When randomly placed Mg atoms on Ta sites in Ta in Im-3m (3.0 per 100 lattice sites) is calculated with DFT (PBEsol), the rms displacement u_rms of atoms from their lattice sites is 0.03 angstrom and the largest eigenvalue of the strain tensor relative to the volume-matched perfect crystal, in any cell, accurate to within 2 points is 0.2 %.
When a random distribution of Pt on the Ni sublattice of NiAl in Pm-3m (50% of Ni sites, equivalent to 25.0 per 100 total lattice sites) is calculated with DFT (PBEsol), the rms displacement u_rms of atoms from their lattice sites is 0.11 angstrom and the largest eigenvalue of the strain tensor relative to the volume-matched perfect crystal, in any cell, accurate to within 2 points is 0.9 %.
When a random distribution of Ta on the Cu sublattice of Cu in Fm-3m (2.9 for every 100 atomic sites of the perfect crystal) is calculated with DFT (PBEsol), the rms displacement u_rms of atoms from their lattice sites is 0.05 angstrom and the largest eigenvalue of the strain tensor relative to the volume-matched perfect crystal, in any cell, accurate to within 2 points is 0.8 %.
We ran DFT (PBEsol) on a random distribution of Ar on the Ru sublattice of RuAl in Pm-3m (6% of Ru sites, equivalent to 2.8 per 100 total lattice sites) and found that its rms displacement u_rms of atoms from their lattice sites is 0.12 angstrom and its largest eigenvalue of the strain tensor relative to the volume-matched perfect crystal, in any cell, accurate to within 2 points is 0.3 %.
We ran DFT (PBEsol) on randomly placed V atoms on Ru sites in Ru in P63/mmc (12.0 per 100 lattice sites) and found that its rms displacement u_rms of atoms from their lattice sites is 0.03 angstrom and its largest eigenvalue of the strain tensor relative to the volume-matched perfect crystal, in any cell, accurate to within 2 points is 0.3 %.